N on O's site in amorphous Ga-Zn oxide (Ga:Zn = 1:1), at an O site originally bonded to Ga at 1.85 Å, Ga at 1.86 Å, Ga at 1.87 Å, Fermi level at the conduction band minimum, against ½N2 and ½O2
functional: HSE06
remark: a learned potential made the glass; not checked against measurements, and a related check on crystals missed; one site in one model
defect formation energy, q = +1: 6.26 eV
defect formation energy, q = -1: 3.52 eV

amorphous indium gallium zinc oxide with an atomic ratio of In:Ga:Zn = 1:3:6, Zn atom (bonded to 4 O; 3.72 Å from the defect) at an O vacancy holding two H (charge 0; as two H on metals; the missing O was bonded to 3 In and 1 Zn; nearest metals Zn at 2.3 Å, In at 2.3 Å, In at 2.4 Å, In at 2.5 Å and In at 3.0 Å)
functional: r2SCAN
remark: not checked against measurements; a learned potential made the glass; with the core hole its sign may differ
Zn 1s XPS binding energy shift (initial-state approximation) referenced to the mean of all Zn sites in the defect-free film: -0.38 eV
ΔE_B(Zn 1s, initial state) with respect to the same site in the defect-free cell: -0.08 eV

single Co adatom on the Ta_0.75Mn_0.25 top layer of Ta(110)
functional: PBEsol
remark: the adatom is partly embedded, or the surface buckles under it; functionals disagree on its spin; the clean slab's structure differs between functionals; the added element's arrangement is assumed
closest Mn separation at the energetically most favourable adsorption site: 2.10 Å
Δz from the clean surface's topmost atom, at the most stable binding site: 0.00 Å
net Bader charge at the lowest-energy adsorption site: -0.84 e
adatom spin moment magnitude (Hirshfeld) at the preferred adsorption site: 0.01 μ_B

cleavage of the Al–O bond by aqueous HF2⁻ in the Al(OH)F(H2O)-OAl(OH)2(H2O) cluster model of Al2O3, 3 further explicit waters, etchant at 1 mol/L, a path on which the metal first binds the new group
functional: r2SCAN-D4/SMD//B3LYP-D4
remark: this method missed its lab check; includes the metal's uptake of water; the metal may hold too few waters; forms with a further bridge, which can be much lower, were left out
ΔG(separated reactants → product complex) at 25 °C: -85.7 kJ/mol

cristobalite-like GeSe2 (I-42d), Er on Ge's site, with chemical potentials relative to the elements of 0 eV for Er and 0 eV for Ge
functional: r2SCAN+rVV10 with HSE06 band edges
remark: not converged with the cell's size; the guest's 4f shell is frozen; not checked against measurements
defect formation energy ΔH_D,q (q = +1, E_F = E_V): -2.69 eV
defect formation energy ΔH_D,q (q = -1, E_F = E_V): -1.61 eV
defect formation enthalpy with the Fermi energy at midgap: -2.80 eV

amorphous ternary oxide containing indium and gallium in a mole ratio of 1 to 2, Ga atom (bonded to 5 O; 2.55 Å from the defect) at interstitial H (charge -1; as H on metal; nearest metals Ga at 1.5 Å, Ga at 2.5 Å, Ga at 3.0 Å, Ga at 3.1 Å and Ga at 3.3 Å)
functional: r2SCAN
remark: such values missed their lab check; a learned potential made the glass; usually not the lowest form at this charge
⁷¹Ga C_Q: 20.3 MHz
EFG asymmetry parameter η: 0.27

Si, selenium–fluorine complex (Se_Si–F_i), charge 0, spin 1/2, about Cs symmetry, nucleus: Se with 3 Si at 2.41 to 2.42 Å and 1 F at 2.50 Å, part of the defect, 2.42 Å from the atom with the most spin
functional: DD-PBE0 on HSE06 geometries
remark: probably depends on the cell's size; sensitive to the k-mesh
spin density integrated over the atom's Voronoi cell: 0.035 electrons

an O vacancy holding one H in amorphous In-W-Zn oxide (In:W:Zn = 3:1:2)
functional: DD-PBE0
remark: a learned potential made the glass; not checked against measurements; single trapped electrons weren't searched, and may be lower in hybrids; at some sites another trap is over 1 eV lower
standard deviation among sites of the thermodynamic charge transition level (+1/-1): 0.31 eV
site-to-site standard deviation of the +1/-1 thermodynamic transition level, allowing any energy-lowering hop in each charge state: 0.33 eV

pristine cobalt (0001) substrate, F atom (bonded to N; one of 3 alike) of intact adsorbed NF3, coverage 1.19 per nm²
functional: r2SCAN on r2SCAN+rVV10 geometries
remark: at best metastable, as a reacted form is lower
Bader atomic charge q(F) in the electronic ground state: -0.30 e
final-state Bader charge of F, including the core-hole charge: 0.10 e
ground-state spin moment on the fluorine atom: -0.01 μ_B
m_spin at the F site (core hole present): -0.14 μ_B
gain in QTAIM electron population of the adsorbate due to the core hole (exaggerates the charge transfer): 0.86

single Zr atom on S-deficient freestanding monolayer 1T-ZrS2, one S atom removed from the top surface, where it lands from above
functional: r2SCAN+rVV10
remark: this method missed its lab check
z − z_mid, with z_mid the mid-plane of the sheet: 2.33 Å

diamond(111):H at full coverage (one H per topmost C atom), ordered monolayer of the alkene C14H28 (C-H* + R-CH=CH2 → C-CH2CH2R*, R = dodecyl), 3.65 molecules per nm², 1 per cell
functional: BEEF-vdW on rev-vdW-DF2 geometries
remark: not checked against measurements
energy of reaction per attached molecule starting from the unfunctionalised substrate and the gas (negative if downhill): -0.65 eV

amorphous ternary oxide containing gallium and zinc in a mole ratio of 2 to 1, O atom (neighbours Ga at 1.90 Å (which has 4 O), Ga at 1.91 Å (4 O), Ga at 1.93 Å (4 O); 2.78 Å from the defect) at an O vacancy (charge 0; the missing O was bonded to 2 Ga and 1 Zn; nearest metals Ga at 1.7 Å, Zn at 1.7 Å, Ga at 2.4 Å, Ga at 3.2 Å and Ga at 3.5 Å)
functional: r2SCAN with a full core hole
remark: such values missed their lab check; a learned potential made the glass
oxygen K-edge absorption threshold shift ΔE relative to the same atom in the absence of the defect: 0.01 eV
O K-edge XAS centroid shift vs. the same atom in the defect-free structure: -0.20 eV